Task: estimate the BEEF-vdW result for Pt2BiSbSe2 (Pm).
Answer: enthalpy of mixing ΔH_mix from the Pmn21 end members PtSbSe and PtBiSe 0.365 meV atom⁻¹

Q: What does BEEF-vdW give for monoclinic Pt₄Bi₃SbSe₄ (No. 8)?
A: The enthalpy of mixing ΔH_mix from the Pmn21 end members PtSbSe and PtBiSe is -2.473 meV atom⁻¹.